{"formula": "single Na adatom on uncoated InAs(110)", "xc": "transition-state theory on rev-vdW-DF2 with r²SCAN+rVV10's prefactor", "remark": "the same calculation in r2SCAN+rVV10 missed its lab check on barriers; the prefactor is assumed, and may be tenfold off", "single-path hopping rate in the most favourable direction at 25 °C [s⁻¹]": 3.7e+08, "single-path hopping rate in the most favourable direction at 100 °C [s⁻¹]": 2.3e+09, "single-path hopping rate in the most favourable direction at 250 °C [s⁻¹]": 1.8e+10, "single-path hopping rate in the most favourable direction at 400 °C [s⁻¹]": 5.6e+10}
{"formula": "P/TiSi(210) (Si–Ti-terminated surface)", "case": "axes b < c < a, 1.0 P atoms/nm², most stable site", "xc": "rev-vdW-DF2", "maximum atomic displacement d_max in the host [angstrom]": 0.11, "host strain energy E_strain [eV]": 0.09}